crystal & symmetry & method & result \\
\hline
CsCuLa₂Te₄ & Cmcm, orthorhombic & r2SCAN & cell volume per atom 36.8 Å³ per atom \\
LaO₄Ta & P2₁/m, monoclinic & HSE06 & calculated min. direct gap 4.02 eV; ρ_calc 7.56 g cm⁻³; signed distance to the hull of all other phases (positive above) 134 meV/atom \\